| formula | space group | functional | energy of formation [eV/atom] |
|---|---|---|---|
| Zr$_4$SiN$_2$H | Cmcm, orthorhombic | DFT-r2SCAN | -1.3 |